DFT results

InAl4PAs4(010) slab (space group Cm, monoclinic), 6.1 Å film; hybrid DFT (HSE06); calculated minimum vertical band gap 1.269 eV
Cd2Zn2S3Se(11-20) slab (space group R3m, rhombohedral), 10.0 Å film; DFT (r2SCAN); calculated minimum vertical band gap 2.129 eV
Ga2STe2 (space group Imm2), (100) surface, 6.2 Å film; HSEsol+SOC; calculated minimum vertical band gap 2.184 eV
SrMgZn2F8 (space group Cmmm, orthorhombic); HSEsol; calculated minimum vertical band gap 7.158 eV
NaO (space group Cmce, orthorhombic); hybrid DFT (HSE06); calculated minimum vertical band gap 4.649 eV
RbScGeCl6(11-20) slab (space group P312, trigonal), 6.7 Å film; hybrid DFT (HSE06); calculated minimum vertical band gap 4.786 eV
HfZr3Se8 (space group R-3m, rhombohedral), two-dimensional structure, 1 layer; HSE06+D3; calculated minimum vertical band gap 1.178 eV; harmonic mean of the directional hole effective masses 0.195 m_0
In2TeS (space group R3m, rhombohedral), two-dimensional structure, 3 layers; HSE06+D3; calculated minimum vertical band gap 0.940 eV
Al2BP2As(11-20) slab (space group P3m1, trigonal), 3.7 Å film; DFT (r2SCAN); calculated minimum vertical band gap 1.998 eV
KCaBr3(0001) slab (space group R-3, rhombohedral), 14.3 Å film; hybrid DFT (HSE06); calculated minimum vertical band gap 5.659 eV
SbSe2 (space group C2/m, monoclinic), two-dimensional structure, 1 layer; DFT (LDA); calculated minimum vertical band gap 1.426 eV
CdHfF6(001) slab (space group Fm-3m, cubic), 8.4 Å film; HISS+SOC; calculated minimum vertical band gap 8.689 eV
Sc2BiSbTe6 (space group Cm, monoclinic), two-dimensional structure, 2 layers; HSE06+D3; calculated minimum vertical band gap 1.486 eV
CsZnAs(010) slab (space group C2/m, monoclinic), 4.2 Å film; DFT (r2SCAN); calculated minimum vertical band gap 0.516 eV
NaYSSe (space group R3m, rhombohedral); hybrid DFT (HSE06); calculated minimum vertical band gap 3.802 eV
TiSiO4 (space group P-421m), (100) surface, 4.4 Å film; HSE12; calculated minimum vertical band gap 5.608 eV
Al2NP (space group Cm), (010) surface, 3.5 Å film; HISS; calculated minimum vertical band gap 4.181 eV
GaTaO4(001) slab (space group C2/m, monoclinic), 19.1 Å film; SOGGA; calculated minimum vertical band gap 3.785 eV
RbLi2BiCl6(11-20) slab (space group R-3, rhombohedral), 6.6 Å film; DFT (LDA) (remark: doubtful: the cells may differ in a second way, such as a distortion that only some of them made, so their differences needn't come from the stated change); calculated minimum vertical band gap 3.497 eV
BaGeAs2(110) slab (space group I-42d, tetragonal), 7.9 Å film; hybrid DFT (HSE06); calculated minimum vertical band gap 1.636 eV
LiCdI3 (space group C2/m, monoclinic); r²SCAN+D3(BJ); calculated minimum vertical band gap 3.034 eV
Mg2AgGaSe4(100) slab (space group I-42m, tetragonal), 8.9 Å film; hybrid DFT (HSE06); calculated minimum vertical band gap 2.092 eV
TlCO2H (space group Pnna); r²SCAN+SOC; calculated minimum vertical band gap 3.673 eV
wurtzite CdSe; HSE06@PBE; calculated minimum vertical band gap 1.388 eV [observed: band gap 1.8 eV (295 K)]
InAl2P2As(10-10) slab (space group P6_3mc, hexagonal), 10.4 Å film; MGGAC; calculated minimum vertical band gap 1.693 eV
Cs2PbCl2At2 (space group I4/mmm), (100) surface, 5.7 Å film; DFT-PBEsol; calculated minimum vertical band gap 2.880 eV
CdSnCl6(11-20) slab (space group R-3, rhombohedral), 9.4 Å film; DFT-PBEsol; calculated minimum vertical band gap 1.249 eV
chalcopyrite BeGeAs2(110) slab, 11.4 Å film; hybrid DFT (HSE06); calculated minimum vertical band gap 1.639 eV
Ga5As3Sb2 (space group I-4m2, tetragonal); HISS; calculated minimum vertical band gap 1.133 eV [observed: GaAs0.6Sb0.4 (alloy, F-43m): band gap 0.95 eV (298 K, E0 transition; flash-evaporated films and bulk samples, optical measurement)]
AgZn2BO4(100) slab (space group I-42m, tetragonal), 4.7 Å film; HSE03; calculated minimum vertical band gap 2.286 eV
MgPbSe2(100) slab (space group C2/m, monoclinic), 10.1 Å film; WC (remark: doubtful: the gap is so narrow that the bands may be crossed or inverted); calculated minimum vertical band gap 0.595 eV
In2Al3P4Sb (space group Cm, monoclinic); HISS; calculated minimum vertical band gap 2.352 eV